Computed values

Crystal  Symmetry  System  Functional  Ionization potential (IP) [eV]
Hf2ZrS6  R-3  2D sheet, 1 layer  PBE+D3(BJ)  6.37